1. tetragonal TaIr (space group #123): PBEsol bulk modulus B0 299 GPa
2. orthorhombic In2Ga5As2Sb5 (space group #44), neutral missing Ga atom (site 2 of 3), 28-atom cell, from the pure elements: MACE-MPA-0 (machine-learned potential) formation energy 1.77 eV
3. cubic HfRuSb (space group #216), (110) surface, 17.7 Å film: LDA (remark: doubtful: it includes the strain energy of another functional's geometry) E_surf 1.71 J/m²
4. GeTe, neutral Ge vacancy in a sheet, 32-atom cell: HSE06 calculated largest spacing between adjacent energy levels near the Fermi level 1.909 eV, calculated electronic gap between occupied and empty levels 0.000 eV
5. In2Ga2AsSb3 (space group P3m1): MACE-MPA-0 (machine-learned potential) V/N 31.5 Å³ per atom
6. tetragonal CrMn2Ga (space group #123), (110) surface, 6.0 Å film: PBEsol (remark: doubtful) average DOS within approximately ±0.2 eV of the Fermi level 0.700 states/eV per atom, spin polarization P close to the Fermi level -42.71 %, highest spin moment of any atom 2.377 Bohr magnetons
7. ZnN6 (space group P1), neutral Cl interstitial, 28-atom cell: PBEsol calculated largest spacing between adjacent energy levels near the Fermi level 3.157 eV, calculated electronic gap between occupied and empty levels 0.087 eV
8. orthorhombic platinum silicide (space group #62): r2SCAN average DOS within approximately ±0.4 eV of the Fermi level 0.226 states/eV per atom
9. tetragonal BaZn2Si2 (space group #139), neutral missing Ba atom, 25-atom cell, from the pure elements: r2SCAN formation energy 3.29 eV
10. rhombohedral ZnCd3Se8 (space group #148): LDA electron band mass 0.25 m_0
11. orthorhombic Pd4Ag (space group #71), (001) surface, 13.8 Å film: N12 average DOS within approximately ±0.2 eV of the Fermi level 1.813 states/eV per atom
12. trigonal CoTcCl6 (space group #162): rVV10 highest spin moment of any atom 2.334 Bohr magnetons
13. tetragonal CrPd8 (space group #139): AM05 calculated band gap 0.00 eV
14. Sr6RhSb2, (10-10) film, about 8 Å thick (on the ordered crystal's own axes), with Ca for the outermost Sr: PBEsol E_vac − EF 2.91 eV
15. orthorhombic MnFe6Al5 (space group #65): PBEsol bulk modulus B0 196 GPa
16. orthorhombic WSi2C3 (space group #44): r²SCAN+SOC V/N 11.2 Å³ per atom